Relaxed structures from a DFT study of these cases:
- RuO4 adsorbed on a full inhibitor layer of benzaldehyde (bound by benzaldehyde → benzaldehyde*; 2.2 per nm²) on bare TiN(100)
- the reaction RuO4 → RuO3* + O* at a full inhibitor layer of benzaldehyde (bound by benzaldehyde → benzaldehyde*; 2.2 per nm²), less one molecule per cell, on bare TiN(100)

They can include metastable forms and reference structures, such as a clean host or a free molecule. Learned potentials proposed many of the starting structures, and made any amorphous part.

A slab (C28H24N80O8RuTi80, net moment 0.6 μB), relaxed in r2SCAN+rVV10 with the first 80 atoms held:
221
Lattice="13.3585 0 0 0 13.3585 0 0 0 27.5" pbc="T T F"
N 0 0 6
N 6.679 0 6
Ti 4.676 0.668 6
Ti 11.355 0.668 6
N 2.672 1.336 6
N 9.351 1.336 6
Ti 0.668 2.004 6
Ti 7.347 2.004 6
N 5.343 2.672 6
N 12.023 2.672 6
Ti 3.34 3.34 6
Ti 10.019 3.34 6
N 1.336 4.008 6
N 8.015 4.008 6
Ti 6.011 4.676 6
Ti 12.691 4.676 6
N 4.008 5.343 6
N 10.687 5.343 6
Ti 2.004 6.011 6
Ti 8.683 6.011 6
N 0 6.679 6
N 6.679 6.679 6
Ti 4.676 7.347 6
Ti 11.355 7.347 6
N 2.672 8.015 6
N 9.351 8.015 6
Ti 0.668 8.683 6
Ti 7.347 8.683 6
N 5.343 9.351 6
N 12.023 9.351 6
Ti 3.34 10.019 6
Ti 10.019 10.019 6
N 1.336 10.687 6
N 8.015 10.687 6
Ti 6.011 11.355 6
Ti 12.691 11.355 6
N 4.008 12.023 6
N 10.687 12.023 6
Ti 2.004 12.691 6
Ti 8.683 12.691 6
Ti 0 0 8.112
Ti 6.679 0 8.112
N 4.676 0.668 8.112
N 11.355 0.668 8.112
Ti 2.672 1.336 8.112
Ti 9.351 1.336 8.112
N 0.668 2.004 8.112
N 7.347 2.004 8.112
Ti 5.343 2.672 8.112
Ti 12.023 2.672 8.112
N 3.34 3.34 8.112
N 10.019 3.34 8.112
Ti 1.336 4.008 8.112
Ti 8.015 4.008 8.112
N 6.011 4.676 8.112
N 12.691 4.676 8.112
Ti 4.008 5.343 8.112
Ti 10.687 5.343 8.112
N 2.004 6.011 8.112
N 8.683 6.011 8.112
Ti 0 6.679 8.112
Ti 6.679 6.679 8.112
N 4.676 7.347 8.112
N 11.355 7.347 8.112
Ti 2.672 8.015 8.112
Ti 9.351 8.015 8.112
N 0.668 8.683 8.112
N 7.347 8.683 8.112
Ti 5.343 9.351 8.112
Ti 12.023 9.351 8.112
N 3.34 10.019 8.112
N 10.019 10.019 8.112
Ti 1.336 10.687 8.112
Ti 8.015 10.687 8.112
N 6.011 11.355 8.112
N 12.691 11.355 8.112
Ti 4.008 12.023 8.112
Ti 10.687 12.023 8.112
N 2.004 12.691 8.112
N 8.683 12.691 8.112
Ti 11.341 0.633 10.236
N 2.678 1.333 10.247
N 9.361 1.337 10.239
Ti 0.687 2.009 10.207
Ti 7.364 2.001 10.206
N 5.339 2.667 10.239
Ti 10.015 3.348 10.219
Ti 3.327 3.367 10.216
N 8.009 4.006 10.248
Ti 5.999 4.682 10.23
Ti 12.689 4.708 10.228
Ti 8.701 5.98 10.207
N 6.668 6.678 10.247
N 13.356 6.68 10.239
Ti 4.628 7.337 10.217
Ti 11.383 7.324 10.215
N 2.665 8.019 10.247
N 9.353 8.014 10.234
Ti 7.325 8.68 10.223
Ti 10.052 10.051 10.199
N 1.338 10.683 10.231
N 8.016 10.686 10.232
Ti 12.704 11.339 10.226
Ti 5.992 11.371 10.223
Ti 2.016 12.655 10.23
Ti 8.7 12.693 10.233
N 6.686 0 10.254
Ti 4.667 0.656 10.25
N 12.024 2.67 10.25
N 1.329 4.019 10.266
N 3.998 5.346 10.278
N 10.688 5.339 10.273
Ti 1.985 6.031 10.278
Ti 0.678 8.682 10.251
N 5.331 9.35 10.255
N 12.026 9.341 10.257
Ti 3.32 10.016 10.262
N 4.009 12.016 10.277
N 10.697 12.023 10.272
N 0.007 13.357 10.255
Ti 5.36 2.663 12.241
Ti 12.035 2.662 12.239
N 3.348 3.318 12.248
N 10.026 3.311 12.249
Ti 6.665 6.684 12.23
Ti 9.326 8.008 12.195
Ti 8.024 10.689 12.203
Ti 0.004 0.037 12.282
Ti 6.694 0.027 12.304
Ti 2.672 1.344 12.302
Ti 9.356 1.323 12.302
N 0.669 1.999 12.252
N 7.35 1.996 12.258
Ti 7.99 3.983 12.343
N 1.99 6.028 12.27
N 8.662 6.046 12.273
N 11.3 7.332 12.301
N 0.657 8.676 12.301
Ti 5.374 9.348 12.274
N 3.359 10.015 12.306
N 9.99 10.01 12.273
N 6.043 11.355 12.328
N 12.692 11.369 12.255
N 2.015 12.696 12.306
N 8.702 12.665 12.336
N 4.688 0.685 12.385
N 11.363 0.663 12.39
Ti 1.323 3.967 12.39
N 6.006 4.678 12.384
N 12.666 4.666 12.383
N 4.672 7.336 12.376
N 7.36 8.684 12.362
Ti 12.001 9.349 12.436
Ti 4.016 5.298 12.53
Ti 10.634 5.299 12.543
Ti 4.053 12.04 12.453
Ti 10.712 12.009 12.558
Ti 13.288 6.634 12.68
Ti 2.715 8.003 12.658
Ti 1.325 10.743 12.655
O 2.309 8.156 14.344
Ru 0.409 8.889 14.291
O 11.746 9.478 14.341
O 3.598 4.98 14.377
O 10.112 4.967 14.366
O 13.217 6.886 14.396
O 1.144 10.793 14.399
O 10.914 11.68 14.411
O 4.053 11.857 14.411
H 6.242 10.359 14.502
C 8.834 4.595 14.584
C 2.307 4.689 14.613
C 9.178 2.102 14.791
C 2.559 2.183 14.783
H 10.251 2.23 14.845
H 3.636 2.274 14.843
C 8.357 3.295 14.816
C 1.781 3.405 14.812
H 8.15 5.41 14.84
H 1.665 5.543 14.831
H 2.566 0.051 14.896
C 0.547 0.812 14.918
C 8.619 0.838 14.892
C 1.951 0.943 14.862
H 7.358 8.182 14.949
C 7.218 0.654 14.956
H 9.277 13.335 14.959
C 13.151 1.988 15.115
C 6.954 3.079 15.094
C 0.364 3.242 15.051
C 5.747 9.59 15.086
C 11.168 10.512 15.122
H 0.112 13.184 15.054
C 6.427 1.81 15.162
H 13.122 4.132 15.219
H 6.806 13.03 15.171
H 6.316 3.94 15.274
H 5.384 1.68 15.426
H 12.096 1.901 15.354
C 6.383 8.386 15.38
C 3.781 11.088 15.395
H 10.197 10.11 15.468
C 4.507 9.901 15.692
H 2.915 11.336 16.013
C 5.794 7.465 16.238
C 12.095 10.707 16.303
H 12.643 8.608 16.369
H 6.289 6.525 16.452
C 3.95 8.973 16.595
H 11.664 12.78 16.563
C 4.572 7.769 16.846
C 12.843 9.611 16.759
C 12.248 11.938 16.917
H 2.99 9.203 17.041
H 4.108 7.049 17.509
C 0.398 9.771 17.796
C 13.171 12.097 17.947
H 0.958 8.914 18.151
C 0.574 11.019 18.382
H 13.302 13.071 18.404
H 1.293 11.148 19.182

A slab (C28H24N80O8RuTi80, net moment 1.2 μB), relaxed in r2SCAN+rVV10 with the first 80 atoms held:
221
Lattice="13.3585 0 0 0 13.3585 0 0 0 27.5" pbc="T T F"
N 0 0 6
N 6.679 0 6
Ti 4.676 0.668 6
Ti 11.355 0.668 6
N 2.672 1.336 6
N 9.351 1.336 6
Ti 0.668 2.004 6
Ti 7.347 2.004 6
N 5.343 2.672 6
N 12.023 2.672 6
Ti 3.34 3.34 6
Ti 10.019 3.34 6
N 1.336 4.008 6
N 8.015 4.008 6
Ti 6.011 4.676 6
Ti 12.691 4.676 6
N 4.008 5.343 6
N 10.687 5.343 6
Ti 2.004 6.011 6
Ti 8.683 6.011 6
N 0 6.679 6
N 6.679 6.679 6
Ti 4.676 7.347 6
Ti 11.355 7.347 6
N 2.672 8.015 6
N 9.351 8.015 6
Ti 0.668 8.683 6
Ti 7.347 8.683 6
N 5.343 9.351 6
N 12.023 9.351 6
Ti 3.34 10.019 6
Ti 10.019 10.019 6
N 1.336 10.687 6
N 8.015 10.687 6
Ti 6.011 11.355 6
Ti 12.691 11.355 6
N 4.008 12.023 6
N 10.687 12.023 6
Ti 2.004 12.691 6
Ti 8.683 12.691 6
Ti 0 0 8.112
Ti 6.679 0 8.112
N 4.676 0.668 8.112
N 11.355 0.668 8.112
Ti 2.672 1.336 8.112
Ti 9.351 1.336 8.112
N 0.668 2.004 8.112
N 7.347 2.004 8.112
Ti 5.343 2.672 8.112
Ti 12.023 2.672 8.112
N 3.34 3.34 8.112
N 10.019 3.34 8.112
Ti 1.336 4.008 8.112
Ti 8.015 4.008 8.112
N 6.011 4.676 8.112
N 12.691 4.676 8.112
Ti 4.008 5.343 8.112
Ti 10.687 5.343 8.112
N 2.004 6.011 8.112
N 8.683 6.011 8.112
Ti 0 6.679 8.112
Ti 6.679 6.679 8.112
N 4.676 7.347 8.112
N 11.355 7.347 8.112
Ti 2.672 8.015 8.112
Ti 9.351 8.015 8.112
N 0.668 8.683 8.112
N 7.347 8.683 8.112
Ti 5.343 9.351 8.112
Ti 12.023 9.351 8.112
N 3.34 10.019 8.112
N 10.019 10.019 8.112
Ti 1.336 10.687 8.112
Ti 8.015 10.687 8.112
N 6.011 11.355 8.112
N 12.691 11.355 8.112
Ti 4.008 12.023 8.112
Ti 10.687 12.023 8.112
N 2.004 12.691 8.112
N 8.683 12.691 8.112
N 0.014 0.002 10.242
N 6.688 0.001 10.246
Ti 4.684 0.687 10.248
Ti 11.345 0.65 10.23
N 2.675 1.341 10.248
Ti 0.664 2.023 10.239
Ti 7.318 2.013 10.223
N 5.354 2.674 10.232
N 12.029 2.662 10.246
Ti 3.394 3.34 10.226
Ti 10.057 3.356 10.222
N 8.021 4.003 10.246
Ti 5.994 4.693 10.222
Ti 12.651 4.681 10.235
Ti 2.008 6.004 10.231
Ti 8.677 6.005 10.222
N 6.68 6.674 10.249
N 13.357 6.678 10.241
Ti 4.694 7.324 10.236
Ti 11.342 7.319 10.227
N 9.344 8.015 10.242
Ti 7.323 8.642 10.232
Ti 0.657 8.703 10.204
N 5.341 9.343 10.244
Ti 3.348 10.026 10.245
Ti 10.042 10.036 10.208
N 1.336 10.691 10.248
N 8.006 10.679 10.246
Ti 5.977 11.368 10.225
Ti 12.678 11.356 10.217
Ti 2.04 12.666 10.233
Ti 8.709 12.688 10.227
N 9.348 1.341 10.259
N 1.339 4.011 10.26
N 4 5.345 10.258
N 10.679 5.346 10.251
N 2.673 8.017 10.262
N 12.016 9.346 10.257
N 4.011 12.029 10.281
N 10.688 12.023 10.272
Ti 0.005 0.017 12.228
Ti 6.676 0.025 12.231
Ti 2.697 1.346 12.237
N 10.026 3.3 12.242
Ti 8.053 3.992 12.237
N 6.016 4.673 12.222
Ti 13.333 6.687 12.242
Ti 9.331 8.006 12.217
Ti 5.348 9.323 12.244
Ti 8.017 10.703 12.219
N 4.698 0.7 12.349
Ti 9.381 1.312 12.292
N 7.369 2.003 12.338
Ti 12.035 2.679 12.301
N 3.341 3.317 12.302
Ti 1.333 4.002 12.272
N 12.695 4.681 12.339
N 1.983 6.027 12.327
N 8.68 6.015 12.311
N 11.339 7.375 12.319
Ti 2.628 8.03 12.291
N 0.663 8.68 12.262
N 3.351 10.01 12.343
N 9.966 9.999 12.255
Ti 1.333 10.678 12.302
N 6.035 11.349 12.336
N 12.709 11.367 12.257
N 11.366 0.653 12.35
N 0.688 2.01 12.379
Ti 3.972 5.358 12.39
N 4.666 7.348 12.36
N 7.345 8.675 12.386
Ti 12.045 9.338 12.374
N 1.999 12.705 12.365
N 8.684 12.679 12.383
Ti 4.018 12.021 12.51
Ti 10.708 12.011 12.508
Ti 5.412 2.747 12.741
Ti 10.63 5.316 12.699
Ti 6.663 6.591 12.713
O 10.937 11.492 14.35
O 5.672 3.17 14.401
O 3.743 5.056 14.38
O 6.545 6.092 14.39
O 4.106 12.103 14.406
O 10.874 5.705 14.529
H 1.758 5.428 14.634
H 5.756 10.119 14.573
C 11.295 10.222 14.572
C 9.995 4.673 14.695
H 10.477 9.54 14.821
C 12.586 9.728 14.816
C 0.46 10.488 14.809
C 11.873 3.063 14.947
H 12.569 3.889 14.86
C 2.582 4.767 14.904
C 1.683 9.843 14.927
H 0.408 11.57 14.869
C 10.49 3.354 14.957
H 8.993 4.923 15.045
C 1.791 8.442 15.023
H 2.581 10.438 14.988
C 9.594 2.264 15.126
C 12.717 8.317 15.065
H 8.526 2.466 15.156
C 0.59 7.716 15.177
H 11.821 7.72 15.199
H 2.753 7.981 15.237
C 12.341 1.787 15.282
C 10.08 0.997 15.424
H 0.053 1.63 15.371
H 0.62 6.668 15.445
C 11.455 0.756 15.544
H 9.384 0.185 15.606
C 5.516 9.905 15.613
H 4.096 2.598 15.692
Ru 5.834 4.782 15.698
H 6.545 8.026 15.674
C 4.172 11.987 15.682
H 11.805 13.13 15.814
C 2.337 3.827 15.956
C 5.989 8.767 16.237
C 3.205 2.762 16.285
O 7.348 4.194 16.273
C 4.768 10.867 16.327
H 3.677 12.755 16.28
H 0.497 4.818 16.511
C 1.172 3.999 16.735
O 4.77 5.45 16.821
C 2.917 1.939 17.36
H 3.612 1.15 17.624
C 5.736 8.561 17.594
C 4.557 10.661 17.706
C 0.89 3.163 17.797
C 1.764 2.127 18.121
H 6.083 7.655 18.073
C 5.032 9.52 18.324
H 3.99 11.395 18.268
H 13.349 3.32 18.38
H 1.553 1.479 18.963
H 4.845 9.363 19.379

A slab (C28H24N80O8RuTi80, net moment 0.6 μB), relaxed in r2SCAN+rVV10 with the first 80 atoms held:
221
Lattice="13.3585 0 0 0 13.3585 0 0 0 27.5" pbc="T T F"
N 0 0 6
N 6.679 0 6
Ti 4.676 0.668 6
Ti 11.355 0.668 6
N 2.672 1.336 6
N 9.351 1.336 6
Ti 0.668 2.004 6
Ti 7.347 2.004 6
N 5.343 2.672 6
N 12.023 2.672 6
Ti 3.34 3.34 6
Ti 10.019 3.34 6
N 1.336 4.008 6
N 8.015 4.008 6
Ti 6.011 4.676 6
Ti 12.691 4.676 6
N 4.008 5.343 6
N 10.687 5.343 6
Ti 2.004 6.011 6
Ti 8.683 6.011 6
N 0 6.679 6
N 6.679 6.679 6
Ti 4.676 7.347 6
Ti 11.355 7.347 6
N 2.672 8.015 6
N 9.351 8.015 6
Ti 0.668 8.683 6
Ti 7.347 8.683 6
N 5.343 9.351 6
N 12.023 9.351 6
Ti 3.34 10.019 6
Ti 10.019 10.019 6
N 1.336 10.687 6
N 8.015 10.687 6
Ti 6.011 11.355 6
Ti 12.691 11.355 6
N 4.008 12.023 6
N 10.687 12.023 6
Ti 2.004 12.691 6
Ti 8.683 12.691 6
Ti 0 0 8.112
Ti 6.679 0 8.112
N 4.676 0.668 8.112
N 11.355 0.668 8.112
Ti 2.672 1.336 8.112
Ti 9.351 1.336 8.112
N 0.668 2.004 8.112
N 7.347 2.004 8.112
Ti 5.343 2.672 8.112
Ti 12.023 2.672 8.112
N 3.34 3.34 8.112
N 10.019 3.34 8.112
Ti 1.336 4.008 8.112
Ti 8.015 4.008 8.112
N 6.011 4.676 8.112
N 12.691 4.676 8.112
Ti 4.008 5.343 8.112
Ti 10.687 5.343 8.112
N 2.004 6.011 8.112
N 8.683 6.011 8.112
Ti 0 6.679 8.112
Ti 6.679 6.679 8.112
N 4.676 7.347 8.112
N 11.355 7.347 8.112
Ti 2.672 8.015 8.112
Ti 9.351 8.015 8.112
N 0.668 8.683 8.112
N 7.347 8.683 8.112
Ti 5.343 9.351 8.112
Ti 12.023 9.351 8.112
N 3.34 10.019 8.112
N 10.019 10.019 8.112
Ti 1.336 10.687 8.112
Ti 8.015 10.687 8.112
N 6.011 11.355 8.112
N 12.691 11.355 8.112
Ti 4.008 12.023 8.112
Ti 10.687 12.023 8.112
N 2.004 12.691 8.112
N 8.683 12.691 8.112
Ti 11.341 0.637 10.231
Ti 4.667 0.656 10.248
N 2.678 1.331 10.247
N 9.36 1.338 10.238
Ti 0.687 2.009 10.206
Ti 7.363 2.002 10.205
N 5.339 2.666 10.238
N 12.023 2.671 10.249
Ti 3.327 3.365 10.214
Ti 10.014 3.35 10.219
N 8.009 4.007 10.248
Ti 5.999 4.681 10.229
Ti 12.686 4.708 10.225
Ti 8.704 5.982 10.208
N 6.669 6.677 10.246
N 13.356 6.68 10.241
Ti 4.631 7.336 10.215
Ti 11.382 7.331 10.221
N 2.666 8.018 10.244
N 9.353 8.014 10.238
Ti 0.674 8.685 10.248
Ti 7.326 8.681 10.225
Ti 10.056 10.043 10.201
N 1.338 10.683 10.235
N 8.016 10.686 10.234
Ti 12.705 11.336 10.231
Ti 5.991 11.369 10.226
Ti 2.016 12.654 10.232
Ti 8.698 12.692 10.23
N 6.685 -0.001 10.253
N 1.328 4.017 10.264
N 3.999 5.344 10.274
N 10.688 5.342 10.274
Ti 1.985 6.028 10.271
N 5.33 9.349 10.253
N 12.026 9.343 10.264
Ti 3.319 10.017 10.261
N 4.009 12.017 10.278
N 10.696 12.022 10.27
N 0.006 13.356 10.255
Ti 5.36 2.661 12.24
Ti 12.035 2.664 12.238
N 3.348 3.314 12.245
N 10.025 3.314 12.25
Ti 6.665 6.684 12.229
Ti 9.327 8.013 12.204
Ti 8.025 10.684 12.209
Ti 0.003 0.037 12.278
Ti 6.698 0.025 12.302
Ti 2.669 1.345 12.302
Ti 9.354 1.329 12.298
N 0.667 1.998 12.254
N 7.348 1.996 12.257
Ti 7.987 3.983 12.344
N 1.993 6.021 12.262
N 8.662 6.046 12.272
N 11.3 7.341 12.318
N 0.654 8.671 12.289
Ti 5.373 9.349 12.273
N 3.356 10.016 12.307
N 9.994 10.003 12.276
N 6.043 11.354 12.333
N 12.7 11.371 12.263
N 2.014 12.698 12.313
N 8.699 12.668 12.336
N 4.688 0.684 12.382
N 11.361 0.671 12.373
Ti 1.327 3.965 12.387
N 6.006 4.677 12.381
N 12.665 4.667 12.38
N 4.672 7.331 12.363
N 7.358 8.683 12.368
Ti 4.017 5.291 12.528
Ti 10.629 5.301 12.548
Ti 12.002 9.36 12.482
Ti 4.054 12.043 12.457
Ti 10.697 12.022 12.522
Ti 2.726 7.992 12.63
Ti 13.29 6.625 12.661
Ti 1.334 10.741 12.666
O 2.346 8.109 14.328
Ru 0.476 8.88 14.257
O 3.615 4.955 14.374
O 10.105 4.975 14.367
O 13.261 6.894 14.377
O 11.869 9.594 14.414
H 6.131 10.247 14.441
O 1.176 10.774 14.431
O 10.875 11.728 14.358
O 4.049 11.887 14.414
C 8.825 4.611 14.587
C 2.322 4.672 14.607
C 9.174 2.123 14.791
C 2.524 2.153 14.779
H 3.603 2.211 14.835
H 10.246 2.257 14.841
C 8.348 3.311 14.817
C 1.778 3.396 14.808
H 8.147 5.429 14.847
H 1.686 5.533 14.818
H 2.477 0.023 14.912
C 1.883 0.929 14.881
C 8.625 0.857 14.897
H 7.135 8.022 14.89
H 9.293 0.005 14.968
C 7.226 0.664 14.965
C 0.479 0.835 14.959
C 5.606 9.514 15.049
C 13.113 2.033 15.138
C 6.946 3.088 15.09
C 0.358 3.27 15.051
H 0.013 13.225 15.122
C 6.427 1.815 15.164
H 13.14 4.176 15.213
C 11.457 10.765 15.154
H 6.819 13.038 15.182
H 6.301 3.945 15.265
C 6.184 8.283 15.344
H 5.383 1.681 15.424
H 12.06 1.978 15.394
C 3.772 11.151 15.422
H 8.749 11.171 15.397
H 12.377 11.169 15.605
C 4.424 9.921 15.711
H 2.963 11.474 16.081
C 10.51 10.281 16.233
C 9.148 10.562 16.203
C 5.589 7.424 16.26
H 6.038 6.462 16.478
C 3.865 9.057 16.675
C 4.428 7.824 16.929
H 2.954 9.358 17.179
C 8.312 10.084 17.207
H 7.253 10.31 17.181
H 12.087 9.286 17.296
C 11.024 9.51 17.274
H 3.963 7.156 17.643
C 8.83 9.312 18.238
C 10.19 9.022 18.269
H 8.176 8.939 19.017
H 10.6 8.42 19.07

A slab (C28H24N80O8RuTi80, net moment 1.5 μB), relaxed in r2SCAN+rVV10 with the first 80 atoms held:
221
Lattice="13.3585 0 0 0 13.3585 0 0 0 27.5" pbc="T T F"
N 0 0 6
N 6.679 0 6
Ti 4.676 0.668 6
Ti 11.355 0.668 6
N 2.672 1.336 6
N 9.351 1.336 6
Ti 0.668 2.004 6
Ti 7.347 2.004 6
N 5.343 2.672 6
N 12.023 2.672 6
Ti 3.34 3.34 6
Ti 10.019 3.34 6
N 1.336 4.008 6
N 8.015 4.008 6
Ti 6.011 4.676 6
Ti 12.691 4.676 6
N 4.008 5.343 6
N 10.687 5.343 6
Ti 2.004 6.011 6
Ti 8.683 6.011 6
N 0 6.679 6
N 6.679 6.679 6
Ti 4.676 7.347 6
Ti 11.355 7.347 6
N 2.672 8.015 6
N 9.351 8.015 6
Ti 0.668 8.683 6
Ti 7.347 8.683 6
N 5.343 9.351 6
N 12.023 9.351 6
Ti 3.34 10.019 6
Ti 10.019 10.019 6
N 1.336 10.687 6
N 8.015 10.687 6
Ti 6.011 11.355 6
Ti 12.691 11.355 6
N 4.008 12.023 6
N 10.687 12.023 6
Ti 2.004 12.691 6
Ti 8.683 12.691 6
Ti 0 0 8.112
Ti 6.679 0 8.112
N 4.676 0.668 8.112
N 11.355 0.668 8.112
Ti 2.672 1.336 8.112
Ti 9.351 1.336 8.112
N 0.668 2.004 8.112
N 7.347 2.004 8.112
Ti 5.343 2.672 8.112
Ti 12.023 2.672 8.112
N 3.34 3.34 8.112
N 10.019 3.34 8.112
Ti 1.336 4.008 8.112
Ti 8.015 4.008 8.112
N 6.011 4.676 8.112
N 12.691 4.676 8.112
Ti 4.008 5.343 8.112
Ti 10.687 5.343 8.112
N 2.004 6.011 8.112
N 8.683 6.011 8.112
Ti 0 6.679 8.112
Ti 6.679 6.679 8.112
N 4.676 7.347 8.112
N 11.355 7.347 8.112
Ti 2.672 8.015 8.112
Ti 9.351 8.015 8.112
N 0.668 8.683 8.112
N 7.347 8.683 8.112
Ti 5.343 9.351 8.112
Ti 12.023 9.351 8.112
N 3.34 10.019 8.112
N 10.019 10.019 8.112
Ti 1.336 10.687 8.112
Ti 8.015 10.687 8.112
N 6.011 11.355 8.112
N 12.691 11.355 8.112
Ti 4.008 12.023 8.112
Ti 10.687 12.023 8.112
N 2.004 12.691 8.112
N 8.683 12.691 8.112
Ti 11.339 0.639 10.236
Ti 4.66 0.653 10.233
N 2.675 1.331 10.244
N 9.358 1.338 10.241
Ti 0.684 2.002 10.21
Ti 7.363 2.006 10.203
N 5.338 2.667 10.237
N 12.022 2.67 10.246
Ti 3.325 3.362 10.212
Ti 10.011 3.354 10.222
Ti 6.003 4.685 10.227
Ti 12.69 4.703 10.221
Ti 8.698 5.988 10.207
N 6.668 6.682 10.246
Ti 4.626 7.342 10.223
Ti 11.374 7.322 10.223
N 2.67 8.015 10.235
N 9.355 8.017 10.237
Ti 0.699 8.675 10.246
Ti 7.332 8.686 10.228
Ti 3.328 10.021 10.245
Ti 10.039 10.047 10.216
N 8.01 10.689 10.241
Ti 5.988 11.361 10.235
Ti 12.7 11.353 10.243
Ti 2.015 12.657 10.226
Ti 8.702 12.686 10.239
N 6.683 -0.001 10.251
N 1.328 4.012 10.261
N 8.009 4.01 10.254
N 4.001 5.342 10.271
N 10.687 5.341 10.271
Ti 1.99 6.016 10.253
N 13.356 6.682 10.26
N 5.334 9.348 10.258
N 12.035 9.343 10.265
N 1.334 10.681 10.251
N 4.01 12.018 10.273
N 10.696 12.021 10.276
N 0.004 13.357 10.254
Ti 5.359 2.669 12.229
Ti 12.036 2.668 12.235
N 3.347 3.308 12.238
N 1.993 6.013 12.245
Ti 6.668 6.69 12.23
Ti 9.331 8.015 12.208
Ti 8.017 10.685 12.233
Ti 6.69 0.017 12.279
Ti 13.356 0.022 12.285
Ti 2.669 1.342 12.297
Ti 9.344 1.34 12.295
N 0.664 1.996 12.256
N 7.344 2.003 12.258
N 10.026 3.321 12.256
N 8.661 6.056 12.258
N 4.665 7.329 12.347
N 11.313 7.343 12.327
N 0.67 8.684 12.292
Ti 5.373 9.351 12.296
Ti 12.028 9.358 12.291
N 3.357 10.024 12.279
N 10.019 10.006 12.32
N 6.037 11.354 12.349
N 12.697 11.357 12.315
N 2.007 12.686 12.328
N 8.675 12.682 12.338
N 4.685 0.688 12.35
N 11.357 0.678 12.367
Ti 1.327 3.97 12.386
Ti 7.99 3.988 12.364
N 6.004 4.683 12.381
N 12.671 4.668 12.377
N 7.352 8.682 12.375
Ti 4.013 5.303 12.515
Ti 10.648 5.321 12.505
Ti 4.017 12.017 12.467
Ti 10.686 12.015 12.5
Ti 13.305 6.631 12.589
Ti 2.653 7.999 12.587
Ti 1.343 10.738 12.609
O 13.349 6.923 14.332
O 2.414 8.059 14.331
O 1.228 10.496 14.346
O 3.62 4.939 14.359
O 10.141 5.07 14.36
O 10.744 11.902 14.421
O 4.143 12.006 14.395
H 10.345 9.361 14.453
C 2.326 4.641 14.588
C 8.858 4.731 14.583
H 4.154 9.356 14.551
C 2.536 2.119 14.782
H 3.615 2.175 14.839
C 9.231 2.269 14.804
H 10.299 2.432 14.826
C 1.791 3.362 14.805
C 8.382 3.436 14.83
H 1.685 5.496 14.804
H 8.184 5.56 14.821
Ru 0.602 8.706 14.828
H 9.368 0.147 14.916
C 1.896 0.894 14.896
C 8.702 0.998 14.889
H 2.489 13.345 14.949
C 0.491 0.799 14.973
C 7.31 0.788 14.976
H 5.302 7.221 14.956
C 5.138 9.352 15.012
C 13.126 1.999 15.147
C 0.372 3.236 15.055
C 6.985 3.196 15.099
H 6.93 13.141 15.122
C 6.487 1.912 15.178
H 13.153 4.141 15.218
H 0.03 13.19 15.154
H 6.326 4.043 15.269
C 5.757 8.141 15.314
H 5.442 1.763 15.428
H 12.074 1.945 15.404
C 4.939 11.787 15.386
H 10.387 7.094 15.492
C 10.543 9.235 15.51
C 5.608 10.554 15.602
C 10.878 11.679 15.677
C 10.531 7.983 16.098
C 6.886 8.106 16.126
H 5.095 12.606 16.093
C 10.79 10.395 16.275
H 11.084 12.541 16.32
H 7.368 7.164 16.364
O 0.252 8.856 16.442
C 6.729 10.492 16.46
C 7.369 9.291 16.694
H 7.09 11.401 16.932
H 8.238 9.262 17.339
C 10.745 7.861 17.468
C 11.002 10.251 17.662
H 10.749 6.881 17.93
C 10.972 9 18.245
H 11.209 11.132 18.262
H 11.148 8.9 19.309
